Computed values

compound	case	functional	remark	mean H-Ge ICOHP (added H bonded to 1 Ge) [eV]	mean H-Ge bond order ICOBI (added H bonded to 1 Ge)
germanium (100) surface, initially bare with p(2×2) buckled dimers, after adsorption of 3.1 × 10¹⁴ HCl molecules/cm²	1.28 nm² slab cell	r²SCAN+rVV10	from a provisional projection	-6.13	0.93
initially bare Si0.5Ge0.5(100), with buckled dimers (p(2×2)), after adsorbing 0.8 HCl per nm²	1.23 nm² cell	r²SCAN+rVV10	from a provisional projection; one random arrangement of the alloy	-6.06	0.93